Computed values

compound, system, theory, remark, result
polar orthorhombic (Pca21) ZrO2 with Al on 3.12% of the cation sites and V on 3.12% of the cation sites, "stress-free, one quasi-random Zr30AlVO64 cell, uniform polarization reversal with the polar and spacer layers swapping roles", GGA-PBEsol, not checked against measurements, "switching barrier 21.2 meV per formula unit; energy of the reversed state relative to the start, with the dopants left in place -2.4 meV per formula unit; spontaneous polarization (half the charge switched along c) 46.9 μC/cm²"
"polar orthorhombic ZrO2 (No. 29) with Al on 12.5% of cation sites, filling adjacent cation planes perpendicular to the b axis one after another, and compensating vacancies on 3.12% of O sites", "homogeneous switching, Pca2_1 → Pbcm → Pca2_1 with O crossing the cation planes, stress-free Zr28Al4O62 cell", GGA-PBEsol, not checked against measurements; the polar phase is strongly distorted; includes an atom's hop to another site, "switching barrier 156.0 meV per formula unit; energy of the reversed state relative to the start, with the dopants left in place 13.7 meV per formula unit; spontaneous polarization (half the charge switched along c) 78.6 μC/cm²"
"ZrO2 in the polar orthorhombic phase (space group Pca2_1, No. 29) with uncompensated V_O on 3.12% of O sites", "(111) film at -2% biaxial strain (Zr32O62 cell), homogeneous polar-to-reversed-polar path via tetragonal symmetry", r²SCAN, not checked against measurements, "switching barrier 41.2 meV per formula unit; energy of the reversed state relative to the start, with the dopants left in place -2.3 meV per formula unit; spontaneous polarization (half the charge switched along c) 58.3 μC/cm²"
Be-doped polar orthorhombic ZrO2 (Pca2₁) with Be on 3.12% of cation sites and charge-compensating vacancies on 1.56% of O sites, "0% biaxially strained (001) film, disorder represented by a single Zr31BeO63 SQS, concerted polarization flip via Pbcm as the oxygens pass between cations from one side of their plane to the other", GGA-PBEsol, not checked against measurements, "switching barrier 141.0 meV per formula unit; energy of the reversed state relative to the start, with the dopants left in place 12.1 meV per formula unit; spontaneous polarization (half the charge switched along c) 71.2 μC/cm²"
Cd-doped wurtzite ZnO with Cd on 25% of cation sites, "(0001) film, εxx = εyy = -1%, single SQS cell (Zn36Cd12O48), lowest unconstrained switching pathway found, 48 f.u. switched", GGA-PBEsol, not checked against measurements, switching barrier 57.7 meV per formula unit
Sr-doped polar orthorhombic Hf0.5Zr0.5O2 (Pca2₁) with Sr on 3.12% of cation sites and charge-compensating vacancies on 1.56% of O sites, "(001) thin film, in-plane biaxial strain -3%, one Zr16Hf15SrO63 quasirandom supercell, homogeneous ferroelectric switching with the path passing through the tetragonal polymorph", HSE06 on r2SCAN+rVV10 geometries, not checked against measurements, switching barrier 52.2 meV per formula unit
wurtzite-type AlN with strontium substituted on 8.33% and germanium on 8.33% of the cation sites, "unstressed, one Al40Sr4Ge4N48 SQS, +P to −P along the lowest unconstrained path located, 48 f.u. switched", LDA, not checked against measurements, switching barrier 80.8 meV per formula unit
polar orthorhombic (Pca21) ZrO2 with Zn on 3.12% of the cation sites and Mo on 3.12% of the cation sites, "stress-free, one quasi-random Zr30ZnMoO64 cell, uniform polarization reversal through the tetragonal structure", LDA, not checked against measurements, "switching barrier 27.4 meV per formula unit; energy of the reversed state relative to the start, with the dopants left in place -0.6 meV per formula unit; spontaneous polarization (half the charge switched along c) 55.8 μC/cm²"
wurtzite-type AlN with calcium substituted on 8.33% and titanium on 8.33% of the cation sites, "(0001) film with εxx = εyy = +1% in the film plane, one Al40Ca4Ti4N48 SQS supercell, all dipoles reversed together via the layered hexagonal structure", LDA, not checked against measurements, "switching barrier 253.2 meV per formula unit; energy of the reversed state relative to the start, with the dopants left in place 14.5 meV per formula unit; spontaneous polarization (half the charge switched along c) 121.9 μC/cm²"
wurtzite Al0.67Sc0.33N with Y on 16.7% of the cation sites, "(0001) film at -1% biaxial strain, one quasi-random Al24Sc16Y8N48 cell, uniform polarization reversal through the layered hexagonal structure", r2SCAN+rVV10, not checked against measurements, "switching barrier 224.8 meV per formula unit; energy of the reversed state relative to the start, with the dopants left in place -0.9 meV per formula unit"
polar orthorhombic (Pca21) HfO2 with Sc on 12.5% of the cation sites and Mo on 6.25% of the cation sites, "unstressed, one Hf26Sc4Mo2O64 SQS, +P to −P along the lowest unconstrained path located, 32 f.u. switched", r2SCAN+rVV10, not checked against measurements; the saddle is unconfirmed, switching barrier 40.1 meV per formula unit
wurtzite-type AlN with magnesium substituted on 8.33% and silicon on 8.33% of the cation sites, "(0001) film, εxx = εyy = -3%, single SQS cell (Al40Mg4Si4N48), lowest unconstrained switching pathway found, 48 f.u. switched", GGA-PBEsol, not checked against measurements, switching barrier 91.2 meV per formula unit
wurtzite Al0.75Sc0.25N with Zr on 6.25% of the cation sites and compensating vacancies on 2.08% of the cation sites, "(0001) film at -2% biaxial strain, one quasi-random Al32Sc12Zr3N48 cell, uniform polarization reversal through the layered hexagonal structure", r²SCAN, not checked against measurements, "switching barrier 329.6 meV per formula unit; energy of the reversed state relative to the start, with the dopants left in place 9.2 meV per formula unit; spontaneous polarization (half the charge switched along c) 115.3 μC/cm²"
wurtzite AlN with Zn on 8.33% of the cation sites and Hf on 8.33% of the cation sites, "(0001) film at +2% biaxial strain, one quasi-random Al40Zn4Hf4N48 cell, lowest unconstrained path found for polarization reversal in 48 formula units", r²SCAN, not checked against measurements, switching barrier 69.6 meV per formula unit
Cr-doped wurtzite GaN with Cr on 16.7% of cation sites, "unstressed, one Ga40Cr8N48 SQS, +P to −P along the lowest unconstrained path located, 48 f.u. switched", HSE06 on r2SCAN+rVV10 geometries, not checked against measurements, switching barrier 106.1 meV per formula unit
noncentrosymmetric orthorhombic Pca2₁ polymorph of Hf0.5Zr0.5O2, "(011) thin film, in-plane biaxial strain -1%, one Hf16Zr16O64 quasirandom supercell, homogeneous ferroelectric switching with the path passing through the tetragonal polymorph", HSE06 on r2SCAN+rVV10 geometries, not checked against measurements, switching barrier 57.0 meV per formula unit
Pca2₁ HfO2 with 6.25% Ti on the cation sites, "(001) thin film, in-plane biaxial strain 0%, one Hf30Ti2O64 quasirandom supercell, homogeneous ferroelectric switching with the path passing through the tetragonal polymorph", r²SCAN, not checked against measurements, "switching barrier 68.4 meV per formula unit; energy of the reversed state relative to the start, with the dopants left in place 2.1 meV per formula unit; spontaneous polarization (half the charge switched along c) 51.4 μC/cm²"
Ba-doped polar orthorhombic HfO2 (Pca2₁) with Ba on 6.25% of cation sites and charge-compensating vacancies on 3.12% of O sites, "(111) film, εxx = εyy = +2%, single SQS cell (Hf30Ba2O62), lowest unconstrained switching pathway found, 32 f.u. switched", GGA-PBEsol, not checked against measurements, switching barrier 46.5 meV per formula unit
wurtzite-type AlN with zinc substituted on 16.7% and germanium on 16.7% of the cation sites, "unstressed, one Al32Zn8Ge8N48 SQS, +P to −P along the lowest unconstrained path located, 48 f.u. switched", r²SCAN, not checked against measurements, switching barrier 82.6 meV per formula unit
polar orthorhombic (Pca21) HfO2 with La on 6.25% of the cation sites and P on 6.25% of the cation sites, "stress-free, one quasi-random Hf28La2P2O64 cell, lowest unconstrained path found for polarization reversal in 32 formula units", r2SCAN+rVV10, not checked against measurements; the polar phase is strongly distorted, switching barrier 22.1 meV per formula unit
polar orthorhombic (Pca21) ZrO2 with Si on 3.12% of the cation sites and Ce on 3.12% of the cation sites, "zero external stress, one special quasi-random Zr30SiCeO64 cell, domain-wall-free switching with interchange of the spacer and polar layers", r²SCAN, not checked against measurements, "switching barrier 10.3 meV per formula unit; energy of the reversed state relative to the start, with the dopants left in place -0.1 meV per formula unit; spontaneous polarization (half the charge switched along c) 43.6 μC/cm²"
polar orthorhombic (Pca21) ZrO2 with N on 3.12% of the anion sites and F on 3.12% of the anion sites, "stress-free, Zr32O60N2F2 cell, uniform polarization reversal through the tetragonal structure", LDA, not checked against measurements, "switching barrier 40.4 meV per formula unit; energy of the reversed state relative to the start, with the dopants left in place 4.5 meV per formula unit; spontaneous polarization (half the charge switched along c) 52.9 μC/cm²"
polar orthorhombic (Pca21) Hf0.5Zr0.5O2 with Y on 12.5% of the cation sites and W on 6.25% of the cation sites, "zero external stress, one special quasi-random Hf13Zr13Y4W2O64 cell, domain-wall-free switching with interchange of the spacer and polar layers", LDA, not checked against measurements, "switching barrier 31.3 meV per formula unit; energy of the reversed state relative to the start, with the dopants left in place 4.4 meV per formula unit; spontaneous polarization (half the charge switched along c) 52.8 μC/cm²"
"ZrO2:(Al,Cl) in the polar Pca2₁ phase, 3.12% cation-site Al and 1.56% anion-site Cl", "unstressed, one Zr31AlO63Cl SQS, +P to −P along the lowest unconstrained path located, 32 f.u. switched", HSE06 on r2SCAN+rVV10 geometries, not checked against measurements, switching barrier 32.1 meV per formula unit
Pca2₁ ZrO2 with 12.5% Ti on the cation sites, "(111) film with εxx = εyy = +2% in the film plane, one Zr28Ti4O64 SQS supercell, homogeneous reversal, former spacer layers carrying the polarization afterwards and former polar layers acting as spacers", HSE06 on r2SCAN+rVV10 geometries, not checked against measurements; the polar phase is strongly distorted; the band's highest image may be no saddle, switching barrier 13.6 meV per formula unit
Tb-doped polar orthorhombic ZrO2 (Pca2₁) with Tb on 6.25% of cation sites and charge-compensating vacancies on 1.56% of O sites, "stress-free, one Zr30Tb2O63 SQS, homogeneous ferroelectric reversal, oxygen shifting across the cation planes via the Pbcm phase", r²SCAN, not checked against measurements, "switching barrier 155.5 meV per formula unit; energy of the reversed state relative to the start, with the dopants left in place 14.9 meV per formula unit; spontaneous polarization (half the charge switched along c) 68.5 μC/cm²"
Ca-doped polar orthorhombic Hf0.5Zr0.5O2 (Pca2₁) with Ca on 6.25% of cation sites and charge-compensating vacancies on 3.12% of O sites, "(111) film with εxx = εyy = 0% in the film plane, one Hf15Zr15Ca2O62 SQS supercell, homogeneous reversal, former spacer layers carrying the polarization afterwards and former polar layers acting as spacers", LDA, not checked against measurements, "switching barrier 52.9 meV per formula unit; energy of the reversed state relative to the start, with the dopants left in place 47.4 meV per formula unit; spontaneous polarization (half the charge switched along c) 47.1 μC/cm²"
polar orthorhombic (Pca21) ZrO2 with Y on 6.25% of the cation sites and V on 6.25% of the cation sites, "zero external stress, one special quasi-random Zr28Y2V2O64 cell, domain-wall-free switching with interchange of the spacer and polar layers", GGA-PBEsol, not checked against measurements, "switching barrier 13.7 meV per formula unit; energy of the reversed state relative to the start, with the dopants left in place 0.4 meV per formula unit; spontaneous polarization (half the charge switched along c) 45.6 μC/cm²"
wurtzite GaN with Mg on 4.17% of the cation sites and Ge on 4.17% of the cation sites, "stress-free, one quasi-random Ga44Mg2Ge2N48 cell, lowest unconstrained path found for polarization reversal in 48 formula units", GGA-PBEsol, not checked against measurements, switching barrier 108.2 meV per formula unit
Gd-doped polar orthorhombic HfO2 (Pca2₁) with Gd on 6.25% of cation sites and charge-compensating vacancies on 1.56% of O sites, "(111) film, εxx = εyy = -1%, single SQS cell (Hf30Gd2O63), lowest unconstrained switching pathway found, 32 f.u. switched", LDA, not checked against measurements, switching barrier 41.1 meV per formula unit
Cd-doped wurtzite ZnS with Cd on 16.7% of cation sites, "unstressed, one Zn40Cd8S48 SQS, +P to −P along the lowest unconstrained path located, 48 f.u. switched", HSE06 on r2SCAN+rVV10 geometries, not checked against measurements, switching barrier 69.7 meV per formula unit
Sc-doped polar orthorhombic HfO2 (Pca2₁) with Sc on 6.25% of cation sites and charge-compensating vacancies on 1.56% of O sites, "(111) film with εxx = εyy = 0% in the film plane, one Hf30Sc2O63 SQS supercell, homogeneous reversal, former spacer layers carrying the polarization afterwards and former polar layers acting as spacers", r²SCAN, not checked against measurements, "switching barrier 69.5 meV per formula unit; energy of the reversed state relative to the start, with the dopants left in place 11.8 meV per formula unit; spontaneous polarization (half the charge switched along c) 48.8 μC/cm²"